Calculated properties

crystal & symmetry & case & method & remark & result \\
\hline
rhombohedral tantalum vanadium carbide (Ta$_4$VC$_5$) & R$\bar{3}$m & +1% biaxial strain parallel to (0001) & PET-OMat-S (machine-learned potential) & - & atomic volume 11 A^3/atom \\
cubic scandium yttrium aluminum oxide (ScYAl$_2$O$_6$) & Fm$\bar{3}$m & - & DFT (PBEsol) & - & formation enthalpy -3.2 eV/atom \\
ordered In$_{0.25}$Ga$_{0.25}$Al$_{0.5}$Sb & P1, triclinic & P1 ordering, 50% unlike pairs & r2SCAN meta-GGA & - & volumetric mass density 4.906 g cm⁻³; avg. NN distance r$_{NN}$ 2.681 angstrom; lattice parameter a 7.661 angstrom; unit-cell parameter b 8.856 angstrom; cell parameter along the c axis 8.863 angstrom \\
tetragonal In$_5$N$_2$Sb$_3$ & I$\bar{4}$m2 & - & SevenNet-0 (machine-learned potential) & doubtful: it relaxed to a cell whose proportions differ from the given one's by over 8% & atomic volume 27 A^3/atom \\